## Wulff-shaped particle of brookite (Pbca) TiO2, with water at a chemical potential of -1.5 eV from a free molecule's energy at 0 K, from bulk and surface energies alone
LDA on r2SCAN+rVV10 geometries results
remark: the same calculation in r2SCAN+rVV10 missed its lab check; probably wrong, as the bulk phases come out in the wrong order
equivalent sphere diameter above which it is more stable than the rutile (P42/mnm) phase (at that phase's density): 4.4 nm